We ran DFT-r2SCAN on a (100)-oriented Cu2 In1 Sn1 surface (space group Pmmn) (6.1 Å film) and found that its calculated E_gap is 0.00 eV. When In3 Pd1 Ru2 Sc3 (space group P6̄2m) is calculated with r2SCAN+SOC, the calculated E_gap is 0.00 eV. We ran DFT-HSE06 on La1 P1 S1 (space group Pnma) and found that its calculated E_gap is 0.77 eV. When a (100)-oriented Pt2 Rh5 surface (space group I4/mmm) (4.0 Å film) is calculated with DFT-HSE06, the calculated E_gap is 0.00 eV. When the (11-20) surface of BaSrZnAl (space group R3m) (6.7 Å film) is calculated with DFT-r2SCAN, the calculated E_gap is 0.00 eV. When Cu2 Ni1 Si1 (space group I4̄m2) is calculated with DFT-PBEsol, the calculated E_gap is 0.00 eV. We ran DFT-HSE06 on a (100)-oriented Ga5 N2 P3 surface (space group Imm2) (7.1 Å film) and found that its calculated E_gap is 2.33 eV. When Ta4GaGeC2 (space group P-6m2) is calculated with DFT-HSE06, the calculated E_gap is 0.00 eV. We ran DFT-HSE06 on the (100) surface of InMnF3 (space group C2/m) (10.8 Å film) (remark: not the ground state) and found that its calculated E_gap is 3.26 eV. We ran DFT-HSE06 on the (110) surface of Y3ZnGa2 (space group P4/mmm) (5.0 Å film) and found that its calculated E_gap is 0.00 eV. When K1 Li2 Lu1 Sb2 (space group P3̄m1) is calculated with DFT (LDA), the calculated E_gap is 0.55 eV. When a two-dimensional crystal of S6 Sn2 Ta1 (space group C2/m) (2 layers) is calculated with rVV10, the calculated E_gap is 0.00 eV. When a (001)-oriented Au1 Ca6 Pt5 surface (space group Immm) (7.3 Å film) is calculated with DFT-HSE06, the calculated E_gap is 0.00 eV. When RuRh5Al6 (space group Immm) is calculated with HSE03, the calculated E_gap is 0.00 eV. When a (010)-oriented Ni5 Si1 surface (space group Pmmn) (10.9 Å film) is calculated with MS-PBEl, the calculated E_gap is 0.00 eV. We ran r2SCAN+rVV10 on Rh3 Ru1 Zr4 (space group Amm2) and found that its calculated E_gap is 0.00 eV.